First-principles data

When unstrained SZn (zincblende, F-43m) is measured, the band gap is 3.8 eV (direct). GW (G₀W₀@r²SCAN) gives 10H-SZn (sheared by +2.25% between the [11-20] and [1-100] axes) (remark: doubtful: the k-mesh, or the interpolation on it, may be too coarse) a calculated direct band gap of 3.537 eV.
DFT-PBEsol predicts that tetragonal intermetallic Nb2Pt (space group P4/nmm, No. 129) has a compression modulus of 215 GPa.